We ran r²SCAN+rVV10 on Ir(111) on Ti2N(110) (anti-rutile type) and found that its vertical distance across the interface is 1.72 angstrom.
We ran r²SCAN+rVV10 on Pt(111) on Ta3N5(110) (pseudobrookite type) and found that its vertical distance across the interface is 1.90 angstrom.
We ran r²SCAN+rVV10 on Nb(110) on TiSi2(111) (C49 structure) and found that its vertical distance across the interface is 1.51 angstrom.
When Bi(0001) on CdF2(110) (fluorite type) is calculated with r²SCAN+rVV10, the vertical distance across the interface is 2.47 angstrom.
We ran r²SCAN+rVV10 on NiAl(110) on SiO2(001) (α-cristobalite structure) and found that its vertical distance across the interface is 1.57 angstrom.
We ran r²SCAN+rVV10 on Fe(110) on Nb2O5(110) (B-type pentoxide type) and found that its vertical distance across the interface is 1.47 angstrom.
When Cu(001) on SrO-ended SrTiO3(001) (cubic perovskite structure) is calculated with r²SCAN+rVV10, the vertical distance across the interface is 2.37 angstrom.
When Ga(010) on In2O3(110) (bixbyite structure) is calculated with r²SCAN+rVV10, the vertical distance across the interface is 1.70 angstrom.
When Os(0001) on Ti-ended PbTiO3(100) (tetragonal perovskite structure) is calculated with r²SCAN+rVV10, the vertical distance across the interface is 2.10 angstrom.
We ran r²SCAN+rVV10 on Sb(0001) on Sc2Si2O7(110) (thortveitite type) and found that its vertical distance across the interface is 2.58 angstrom.
When Fe(110) on Sr2TiO4(001) (K2NiF4 type) is calculated with r²SCAN+rVV10 (remark: the interface didn't stay intact), the vertical distance across the interface is 1.31 angstrom.
When Al(001) on PtSi(011) (MnP type) is calculated with r²SCAN+rVV10, the vertical distance across the interface is 1.82 angstrom.
We ran r²SCAN+rVV10 on Al(001) on TiN(110) (rock salt type) and found that its vertical distance across the interface is 2.07 angstrom.
When Mo(110) on BaO-ended BaZrO3(001) (cubic perovskite structure) is calculated with r²SCAN+rVV10 (remark: the interface didn't stay intact), the vertical distance across the interface is 2.45 angstrom.
We ran r²SCAN+rVV10 on Cu(111) on BP(110) (zinc blende type) and found that its vertical distance across the interface is 1.91 angstrom.
We ran r²SCAN+rVV10 on TiAl(101) on AlF3(01−12) (rhombohedral trifluoride type) and found that its vertical distance across the interface is 1.60 angstrom.
We ran r²SCAN+rVV10 on Au(111) on Ti-ended PbTiO3(100) (tetragonal perovskite structure) and found that its vertical distance across the interface is 2.53 angstrom.
When Ir(111) on CoSi2(111) (fluorite type) is calculated with r²SCAN+rVV10, the vertical distance across the interface is 1.92 angstrom.
When Au(111) on CdF2(111) (fluorite type) is calculated with r²SCAN+rVV10, the vertical distance across the interface is 2.44 angstrom.
We ran r²SCAN+rVV10 on Ti(0001) on TaN-terminated Ta2N(10−11) (ε-Fe2N type) and found that its vertical distance across the interface is 1.37 angstrom.
We ran r²SCAN+rVV10 on In(101) on Nb2O5(100) (B-type pentoxide type) and found that its vertical distance across the interface is 2.33 angstrom.
We ran r²SCAN+rVV10 on Cu(111) on MgGa2O4(001) (spinel structure) and found that its vertical distance across the interface is 2.36 angstrom.
We ran r²SCAN+rVV10 on Ni(001) on WO3(001) (monoclinic tungsten trioxide type) and found that its vertical distance across the interface is 1.46 angstrom.
We ran r²SCAN+rVV10 on V(110) on NaF(001) (rock salt type) and found that its vertical distance across the interface is 2.43 angstrom.